compound & space group & functional & hole conductivity effective mass (directional harmonic mean) [mₑ] \\
\hline
rhombohedral GaAl3SbAs3 & R3m, #160 & TPSS & 0.188 \\